Calculated properties

- rutile-type VF$_2$, (001) plane strained biaxially by -1%: PBE lowest optical phonon at the zone centre (negative if imaginary) 52.10 cm⁻¹
- Cd$_2$SSe in #123, uniaxially strained by -0.8% along [001]: r2SCAN+D4 lowest optical phonon at the zone centre (negative if imaginary) 41.33 cm⁻¹